Calculated properties

Formula; Case; Method; Remark; Transition-state energy relative to that on the clean surface, both referenced to the gas phase [eV]
reaction Ru(Me-amd)2(CO)2* → Ru(Me-amd)(CO)2* + Me-amd* on Ru(10-15) precovered with 5.9 Al per nm²; 1.69 nm² cell, Me-amd: N,N'-dimethylacetamidinate; RPBE//rev-vdW-DF2; "DFT didn't follow the whole path; it binds differently on the clean surface"; 0.80
reaction Rh(acac)(cod)* → Rh(cyclo[CH2CH2CHCHCH2CHCHCH])(acac)* + H* on Rh(211) precovered with 1.1 acac per nm²; 1.78 nm² cell, acac: acetylacetonate, cod: 1,5-cyclooctadiene; RPBE//rev-vdW-DF2; the clean surface was searched harder than the layer; 0.62
reaction MoBr4* → MoBr3* + Br* on Si-terminated tetragonal MoSi2(112) precovered with 6.5 CH3 per nm²; surface cell area 1.24 nm²; optB88-vdW//rev-vdW-DF2; "the same calculation in rev-vdW-DF2 missed its lab check on clean surfaces' barriers; the layer has a lower arrangement that the search missed; the surface itself rearranges; the layer rearranges into a higher form than its reference, and a lower one may exist; may include a further rebuilding of the surface; it binds differently on the clean surface"; 3.56
decomposition of surface-bound (CH3)3CNH2 to surface-bound CH3C(CH2)(CH3)NH2 and H on Mo(110) with 1.7 coadsorbed C6H6 per nm²; surface cell area 1.75 nm²; RPBE//rev-vdW-DF2; the clean surface's cell may differ in width; 0.48
reaction SiHCl3* → SiHCl2* + Cl* on Si-terminated PtSi(011) (axes b < a < c) precovered with 6.3 Cl per nm²; surface cell area 1.58 nm²; RPBE//rev-vdW-DF2; "the barrier may be too high, as the path starts above the reactants' lowest state; the surface itself rearranges; the clean surface's value is doubtful; it binds differently on the clean surface"; 2.67
the reaction IrH(CO)4* → Ir(CO)4* + H* on Ir(111) precovered with 7.8 O per nm²; 1.03 nm² cell; rev-vdW-DF2; "this method missed its lab check on clean surfaces' barriers; the layer rearranges into a higher form than its reference, and a lower one may exist; the clean surface's value is doubtful"; 2.13
reaction Ni(dmap)2* → Ni(CH3N(CH3)CH2C(CH3)O)(dmap)* + H* on Ni/Si-terminated NiSi(111) precovered with 1.3 dmap per nm²; 1.54 nm² cell, dmap: 1-dimethylamino-2-propoxide; r²SCAN+rVV10//rev-vdW-DF2; "the same calculation in rev-vdW-DF2 missed its lab check on clean surfaces' barriers; the barrier may be far too high, as the path may not begin at the reactant's lowest pose; the clean surface was searched harder than the layer"; 0.82
Si2Cl6(ad) → SiCl2SiCl3(ad) + Cl(ad) on Co/Si-terminated CoSi(100) precovered with 13.7 × 10¹⁴ Si atoms/cm²; surface cell area 1.17 nm²; optB88-vdW//rev-vdW-DF2; "the same calculation in rev-vdW-DF2 missed its lab check on clean surfaces' barriers; it binds differently on the clean surface"; 1.31
the reaction Si3H8* → SiH3SiH2SiH2* + H* on Si-terminated MnP-type RhSi(011) (axes b < a < c) precovered with 4.4 PF3 per nm²; 1.58 nm² cell; rev-vdW-DF2; "this method missed its lab check on clean surfaces' barriers; the saddle has no imaginary mode on a rigid slab; the clean surface was searched harder than the layer; it binds differently on the clean surface"; 0.76
RuCl2(CO)3* → RuCl2(CO)2* + CO* on H-precovered, Al-terminated RuAl(100) (13.0 H/nm²); surface cell area 1.07 nm²; rev-vdW-DF2; "this method missed its lab check on clean surfaces' barriers; the barrier may be too high, as the path starts above the reactants' lowest state; the layer rearranges into a higher form than its reference, and a lower one may exist; the clean surface's value is doubtful"; -0.34
the reaction TaCl5* → TaCl4* + Cl* on Al-terminated Al3Ta(110) precovered with 4.3 I per nm²; 1.4 nm² cell; optB88-vdW//rev-vdW-DF2; "the same calculation in rev-vdW-DF2 missed its lab check on clean surfaces' barriers; it binds differently on the clean surface"; 1.67
Ni(iPr-amd)2* -> Ni(CH3CH(CH2)NC(CH3)NCH(CH3)CH3)(iPr-amd)* + H* on NiAl(110) (Al/Ni termination) precovered with 2.4 CH3 per nm²; 1.64 nm² cell, iPr-amd: N,N'-diisopropylacetamidinate; optB88-vdW//rev-vdW-DF2; "the same calculation in rev-vdW-DF2 missed its lab check on clean surfaces' barriers; the clean surface was searched harder than the layer; DFT didn't follow the whole path; it binds differently on the clean surface"; -0.34